compound & space group & system & theory & remark & result \\
\hline
Si & - & Cr–Zn complex (Cr$_{\mathrm{i}}$–Zn$_{\mathrm{Si}}$), total spin moment of 4 μB in the 0 charge state and 5 μB in the -1 charge state & DD-r2SCAN & such values missed their lab check & classical (Franck-Condon) emission energy for radiative electron capture at charge 0 0.22 eV; vertical optical ionization energy, electron to the conduction band, initial charge state -1 0.38 eV; E$_{em}$ for hole capture at q = -1 (vertical, if radiative) 0.76 eV; vertical absorption energy for exciting a valence band electron to the defect at charge 0 0.93 eV \\
baddeleyite-type HfO$_2$ & - & H–Y complex (H$_{\mathrm{i}}$–Y$_{\mathrm{Hf}}$), total spin moment of 1 μB in the +1 charge state and 0 μB in the 0 charge state & DD-r2SCAN & such values missed their lab check & classical (Franck-Condon) emission energy for radiative electron capture at charge +1 4.41 eV \\
alpha-quartz SiO$_2$ & - & H–Ge complex (H$_{\mathrm{i}}$–Ge$_{\mathrm{Si}}$), total spin moment of 0 μB in the +1 charge state and 1 μB in the 0 charge state & DD-r2SCAN & it has rearranged away from the named sites; one charge is never the lowest (negative U); such values missed their lab check & classical (Franck-Condon) emission energy for radiative electron capture at charge +1 0.96 eV; vertical optical ionization energy, electron to the conduction band, initial charge state 0 7.40 eV; E$_{em}$ for hole capture at q = 0 (vertical, if radiative) 3.18 eV; vertical absorption energy for exciting a valence band electron to the defect at charge +1 9.62 eV \\
α-quartz GeO$_2$ & - & B replacing Ge (BGe), spin state with total moment 2 μB for defect charge +1 and 1 μB for defect charge 0, metastable form of the defect at charge 0 & HISS & the same atoms are lower as another defect; such values missed their lab check & classical (Franck-Condon) emission energy for radiative electron capture at charge +1 4.09 eV; vertical absorption energy for exciting a valence band electron to the defect at charge +1 2.82 eV \\
rutile SnO$_2$ & - & Ca replacing Sn (CaSn), total spin moment of 3 μB in the +1 charge state and 2 μB in the 0 charge state & DD-r2SCAN & the spin is unsure; such values missed their lab check & classical (Franck-Condon) emission energy for radiative electron capture at charge +1 1.73 eV; vertical absorption energy for exciting a valence band electron to the defect at charge +1 2.26 eV \\
α-Al$_2$O$_3$ & R$\bar{3}$c & H–Mg complex (H$_{\mathrm{i}}$–Mg$_{\mathrm{Al}}$), total spin moment of 2 μB in the +2 charge state and 1 μB in the +1 charge state & DD-r2SCAN & it has rearranged away from the named sites; one charge is never the lowest (negative U); such values missed their lab check & classical (Franck-Condon) emission energy for radiative electron capture at charge +2 6.90 eV; vertical absorption energy for exciting a valence band electron to the defect at charge +2 3.24 eV \\
HfZrO$_4$ & Pc & Al replacing Hf (AlHf), total spin moment of 2 μB in the +1 charge state and 1 μB in the 0 charge state & DD-r2SCAN & the same atoms are lower as another defect; such values missed their lab check & classical (Franck-Condon) emission energy for radiative electron capture at charge +1 3.83 eV \\
wurtzite AlN & P63mc & Cr on Al's site, net spin 1 μB at charge +2 and 2 μB at charge +1 & HISS & such values missed their lab check & classical (Franck-Condon) emission energy for radiative electron capture at charge +2 5.61 eV; vertical absorption energy for exciting a valence band electron to the defect at charge +2 1.01 eV \\
4H-SiC & - & vacancy–Mg complex (VSi–MgSi), Si(k) and Si(k) sites, total magnetization 0 μ_B (q = 0) and 1 μ_B (q = -1), metastable structure at q = -1 & HISS & the same atoms are lower as another defect; the spin is unsure; may be a broken-symmetry spin state; such values missed their lab check & classical (Franck-Condon) emission energy for radiative electron capture at charge 0 1.15 eV; vertical optical ionization energy, electron to the conduction band, initial charge state -1 2.10 eV; E$_{em}$ for hole capture at q = -1 (vertical, if radiative) 1.58 eV; vertical absorption energy for exciting a valence band electron to the defect at charge 0 2.53 eV \\
rutile TiO$_2$ & - & Tc replacing Ti (TcTi), total spin moment of 0 μB in the +3 charge state and 1 μB in the +2 charge state & HSE06 & depends on the cell's size; such energies were too low in their lab check & classical (Franck-Condon) emission energy for radiative electron capture at charge +3 1.45 eV; vertical optical ionization energy, electron to the conduction band, initial charge state +2 3.27 eV \\
beta-Si3N4 & P63/m & Al on Si's site next to C on Si's site, net spin 1 μB at charge 0 and 0 μB at charge -1, in a metastable form at charge 0 & DD-r2SCAN & such values missed their lab check & classical (Franck-Condon) emission energy for radiative electron capture at charge 0 4.47 eV; vertical optical ionization energy, electron to the conduction band, initial charge state -1 6.39 eV; E$_{em}$ for hole capture at q = -1 (vertical, if radiative) 0.56 eV; vertical absorption energy for exciting a valence band electron to the defect at charge 0 2.48 eV \\
monoclinic ZrO$_2$ & - & Tc replacing Zr (TcZr), total spin moment of 0 μB in the +3 charge state and 1 μB in the +2 charge state & DD-r2SCAN & such values missed their lab check & classical (Franck-Condon) emission energy for radiative electron capture at charge +3 4.19 eV; vertical optical ionization energy, electron to the conduction band, initial charge state +2 5.99 eV \\
bixbyite In$_2$O$_3$ & - & vacancy–Ti complex (VIn–TiIn), 6-fold O-coordinated In site (mean distance 2.18 Å) and 6-fold O-coordinated In site (mean distance 2.19 Å), total magnetic moment 1 μB for q = +1 and 0 μB for q = 0 & HISS & one charge is never the lowest (negative U); the host also self-traps holes; such values missed their lab check & E$_{em}$ for hole capture at q = 0 (vertical, if radiative) 0.75 eV \\
C & Fd-3m & O on C's site next to a vacancy of C, net spin 0 μB at charge +2 and 1 μB at charge +1 & HSE06 & may be a broken-symmetry spin state; such energies were too low in their lab check & classical (Franck-Condon) emission energy for radiative electron capture at charge +2 4.86 eV; vertical optical ionization energy, electron to the conduction band, initial charge state +1 5.10 eV; E$_{em}$ for hole capture at q = +1 (vertical, if radiative) 0.20 eV; vertical absorption energy for exciting a valence band electron to the defect at charge +2 0.43 eV \\
zinc blende SiGe & - & Ag replacing Si (AgSi), ordered compound, not a random alloy, M$_{tot}$(q = -1) = 2 μB, M$_{tot}$(q = -2) = 1 μB & HSE06 & the spin is unsure; such energies were too low in their lab check & classical (Franck-Condon) emission energy for radiative electron capture at charge -1 0.11 eV; vertical optical ionization energy, electron to the conduction band, initial charge state -2 0.32 eV; E$_{em}$ for hole capture at q = -2 (vertical, if radiative) 0.77 eV; vertical absorption energy for exciting a valence band electron to the defect at charge -1 0.98 eV \\
wurtzite GaN & P63mc & Cd on Ga's site next to Cd on Ga's site, net spin 1 μB at charge -1 and 0 μB at charge -2 & HSE06 & the pair isn't bound at some charges; such energies were too low in their lab check & classical (Franck-Condon) emission energy for radiative electron capture at charge -1 1.47 eV; vertical optical ionization energy, electron to the conduction band, initial charge state -2 2.26 eV; E$_{em}$ for hole capture at q = -2 (vertical, if radiative) 0.96 eV; vertical absorption energy for exciting a valence band electron to the defect at charge -1 1.74 eV \\